## gas-phase reaction MoOF4 + SiH(OSiH3)3 → MoO(Si(OSiH3)3)F3 + HF, second reactant: a molecular model of a hydride; surface modeled: silica
transition-state theory with Eckart tunneling on PBE0-D3(BJ)//ωB97X-D3(BJ) results
remark: not checked against measurements; another of the model's groups binds in the highest saddle, which may lie too low
log10 of the rate constant in cm³ molecule⁻¹ s⁻¹ (100 °C, high-pressure limit): -37.1
log10 of the rate constant in cm³ molecule⁻¹ s⁻¹ (200 °C, high-pressure limit): -32.5
log10 of the rate constant in cm³ molecule⁻¹ s⁻¹ (300 °C, high-pressure limit): -29.5
log10 of the rate constant in cm³ molecule⁻¹ s⁻¹ (400 °C, high-pressure limit): -27.3

## the gas-phase abstraction WH2Cp2 + Cl → WHCp2 + HCl
transition-state theory with Eckart tunneling on r2SCAN-D4//ωB97X-D3(BJ) results
remark: not checked against measurements; in ωB97M-V at 300 °C it's limited by collisions, so only an upper bound; overstated, as the saddle lies below the reactants; strong spin-orbit coupling is left out
log10 of the rate constant in cm³ molecule⁻¹ s⁻¹ (100 °C, high-pressure limit): -9.4
log10 of the rate constant in cm³ molecule⁻¹ s⁻¹ (200 °C, high-pressure limit): -9.4
log10 of the rate constant in cm³ molecule⁻¹ s⁻¹ (300 °C, high-pressure limit): -9.3
log10 of the rate constant in cm³ molecule⁻¹ s⁻¹ (400 °C, high-pressure limit): -9.3

## gas-phase N₂H₄ activation by MoCl₄ through oxidative addition to yield Mo(NH₂)₂Cl₄
transition-state theory with Eckart tunneling on ωB97M-V//ωB97X-D3(BJ) results
remark: this method missed its lab check on rates; needs a change of spin, so may be far slower; may be far slower at low pressure
log10 of the rate constant in cm³ molecule⁻¹ s⁻¹ (100 °C, triplet path, high-pressure limit): -24.1
log10 of the rate constant in cm³ molecule⁻¹ s⁻¹ (200 °C, triplet path, high-pressure limit): -22.0
log10 of the rate constant in cm³ molecule⁻¹ s⁻¹ (300 °C, triplet path, high-pressure limit): -20.6
log10 of the rate constant in cm³ molecule⁻¹ s⁻¹ (400 °C, triplet path, high-pressure limit): -19.6

## oxo-transfer reaction Ni(CO)₃ + N₂O → NiO(CO)₃ + N₂ in the gas phase
transition-state theory with Eckart tunneling on ωB97M-V//ωB97X-D3(BJ) results
remark: this method missed its lab check on rates; needs a change of spin, so may be far slower; a far lower saddle may exist; a path in another spin may be far faster
log10 of the rate constant in cm³ molecule⁻¹ s⁻¹ (100 °C, triplet path, high-pressure limit): -40.8
log10 of the rate constant in cm³ molecule⁻¹ s⁻¹ (200 °C, triplet path, high-pressure limit): -34.7
log10 of the rate constant in cm³ molecule⁻¹ s⁻¹ (300 °C, triplet path, high-pressure limit): -30.7
log10 of the rate constant in cm³ molecule⁻¹ s⁻¹ (400 °C, triplet path, high-pressure limit): -27.9

## Si(CH₃)₃(N(CH₃)₂) + Si₂H₆ → SiH(CH₃)₂(N(CH₃)₂) + CH₃SiH₂SiH₃ (gas phase, ligand exchange)
transition-state theory with Eckart tunneling on PW6B95-D3(BJ)//ωB97X-D3(BJ) results
remark: not checked against measurements
log10 of the rate constant in cm³ molecule⁻¹ s⁻¹ (100 °C, high-pressure limit): -52.7
log10 of the rate constant in cm³ molecule⁻¹ s⁻¹ (200 °C, high-pressure limit): -44.9
log10 of the rate constant in cm³ molecule⁻¹ s⁻¹ (300 °C, high-pressure limit): -39.8
log10 of the rate constant in cm³ molecule⁻¹ s⁻¹ (400 °C, high-pressure limit): -36.2

## metathesis reaction MoOCl₄ + Al(CH₃)₃ → MoO(CH₃)Cl₃ + Al(CH₃)₂Cl in the gas phase
transition-state theory with Eckart tunneling on ωB97M-V//ωB97X-D3(BJ) results
remark: not checked against measurements; overstated, as the saddle lies below the reactants
log10 of the rate constant in cm³ molecule⁻¹ s⁻¹ (100 °C, high-pressure limit): -10.8
log10 of the rate constant in cm³ molecule⁻¹ s⁻¹ (200 °C, high-pressure limit): -11.7
log10 of the rate constant in cm³ molecule⁻¹ s⁻¹ (300 °C, high-pressure limit): -12.3
log10 of the rate constant in cm³ molecule⁻¹ s⁻¹ (400 °C, high-pressure limit): -12.7

## the gas-phase silylation WOF4 + SiH4 → WO(SiH3)F3 + HF
transition-state theory with Eckart tunneling on r2SCAN-D4//ωB97X-D3(BJ) (ωB97X-V for some structures) results
remark: not checked against measurements
log10 of the rate constant in cm³ molecule⁻¹ s⁻¹ (100 °C, high-pressure limit): -37.4
log10 of the rate constant in cm³ molecule⁻¹ s⁻¹ (200 °C, high-pressure limit): -32.2
log10 of the rate constant in cm³ molecule⁻¹ s⁻¹ (300 °C, high-pressure limit): -28.7
log10 of the rate constant in cm³ molecule⁻¹ s⁻¹ (400 °C, high-pressure limit): -26.2

## gas-phase reaction Hf(CH3O)3Cp + HOSiH2OSiH2OH → Hf(OSiH2OSiH2OH)(CH3O)3 + CpH, second reactant: a molecular model of a pair of neighbouring silanols; surface modeled: silica
transition-state theory with Eckart tunneling on r2SCAN-D4//ωB97X-D3(BJ) results
remark: not checked against measurements; a proton relay through the neighboring OH wasn't searched, and can be far lower; another of the model's groups binds in the highest saddle, which may lie too low
log10 of the rate constant in cm³ molecule⁻¹ s⁻¹ (100 °C, high-pressure limit): -14.3
log10 of the rate constant in cm³ molecule⁻¹ s⁻¹ (200 °C, high-pressure limit): -14.9
log10 of the rate constant in cm³ molecule⁻¹ s⁻¹ (300 °C, high-pressure limit): -15.3
log10 of the rate constant in cm³ molecule⁻¹ s⁻¹ (400 °C, high-pressure limit): -15.5